DFT results

When TaNb$_2$Cu$_2$Al$_7$ (Cm, no. 8) is calculated with HSE, the mean density of states in a window of roughly ±0.4 eV centred on E$_F$ is 0.383 states/eV per atom.